Computed values

HSE06 run on monoclinic HfO2, substitutional iridium on the hafnium site, net spin 0 μB at charge -5 and 1 μB at charge -6, in a metastable form at charge -5 (remark: the same atoms are lower as another defect; an unsure charge correction; the host also self-traps holes; such energies were too low in their lab check) finished: vertical emission energy for radiative capture of a hole by the defect in charge state -6 = 4.23 eV